Calculated properties

[r²SCAN+rVV10] a-SiO2 surface at a coverage of 4.1 OH/nm², band of the Si-O stretch of OH bonded to Si (mixed with the motion of the slab's own bonds; the lower in wavenumber of 2 such; 2 modes per cell) at the reacting site after the step O-H* + O-HfCl3* → (O)2HfCl2* + HCl (earlier: HfCl4 binds at O-H and loses Cl as HCl), 1.5 nm² cell (remark: one small patch, and a learned potential made the glass; the product may have lower forms): weight of the assigned motion in the band = 70 %